Computed values

## Na3BaCa2Sb2Bi in Amm2
DFT (LDA) results
effective mass of electrons: 0.09 m₀

## Co2Al5 in P6_3/mmc, Ru incorporated on the Co sublattice (12-fold site), 1 in every 8 substituted
PET-OMat-S (machine-learned potential) results
ΔE_sub: -0.43 eV

## CaAsSe3 in P1, S incorporated on the As sublattice (site 1 of 2), 1 in every 6 substituted
DFT (r2SCAN) results
total magnetic moment per cell: 0.999 μB
maximum atom-resolved spin moment: 0.237 μB

## VNi2Al in Fm-3m
mBEEF results
near-Fermi-level density of states (DOS, window half-width ≈ 0.2 eV): 0.762 states/eV per atom
⟨vF⟩: 2.744 10⁵ m/s